formula, space group, system, theory, remark, result
α-quartz SiO2, P3221, "interstitial Cu, charge 0, spin 1/2, about C2 symmetry, nucleus: Si with 4 O at 1.64 to 1.71 Å and 1 Cu at 2.33 Å, 2.33 Å from the atom with the most spin", HSE06, this charge is never the stable one; the isotropic part lacks core polarization, weakest principal silicon-29 hyperfine coupling -227 MHz; intermediate-magnitude principal value of the ²⁹Si hyperfine tensor -232 MHz; largest-magnitude principal value of the ²⁹Si hyperfine tensor -283 MHz
one W dopant at a first-layer Rh lattice site of the Rh(100) slab, -, -, rev-vdW-DF2, -, W z-coordinate relative to the top atoms of the clean slab (positive towards vacuum) -0.05 angstrom; off-center displacement of W 0.05 angstrom; nearest W–Rh separation 2.59 angstrom; Bader charge of the tungsten atom 0.90 e; greatest distance moved by a host atom 0.07 angstrom